First-principles data

amorphous InGaZnO$_{4}$ with 7.7 oxygen atoms per nm² of its clean surface exchanged for fluorine at 2 F per O, 1.16 nm² cell
functional: r²SCAN+rVV10
remark: a rebuilt layer, which a real surface needn't reach; from a provisional projection; one patch of a glass that a learned potential made
initial mean ICOHP of intact Ga–O backbonds, surface Ga later bonded to 1 added F: -5.64 eV
mean ICOHP per intact Ga–O back bond in the modified surface, surface Ga carrying 1 added F: -5.58 eV